{"compound": "Sn-substituted Pca2₁ ZrO₂, 6.25% of cation sites", "system": "(001) film at +2% biaxial strain, one quasi-random Zr30Sn2O64 cell, single domain, axis 1 the long one and 3 along the polarization as counted from fluorite", "method": "GGA-PBEsol", "remark": "not checked against measurements", "C11 [GPa]": 210, "C22 [GPa]": 339, "C33 [GPa]": 328, "C23 [GPa]": 103, "C13 [GPa]": 57, "C12 [GPa]": 61}
{"compound": "polar orthorhombic (Pca21) HfO₂ with Se on 1.56% of the anion sites", "system": "stress-free, Hf32O63Se cell, single domain, axis 1 the long one and 3 along the polarization as counted from fluorite", "method": "HSE", "remark": "not checked against measurements", "C11 [GPa]": 365, "C22 [GPa]": 402, "C33 [GPa]": 392, "C23 [GPa]": 129, "C13 [GPa]": 100, "C12 [GPa]": 142}